DFT results

With rev-vdW-DF2, we obtain for Ru(acac)2(CO)2 adsorbed on Ru(10-15) precovered with 4.1 CH3 per nm² (1.69 nm² cell, acac: acetylacetonate) (remark: this method missed its lab check on clean surfaces) an adsorption energy (negative if bound) of -2.61 eV.
With ωB97M-V//r²SCAN+rVV10, we obtain for EtOH adsorbed on Ge(100)-(2×1), with one SH and one H on each dimer, and every SH on the same side of the row (molecular adsorption, coverage 0.78 nm⁻²) (remark: not checked against measurements) an adsorption energy (negative if bound) of -0.54 eV.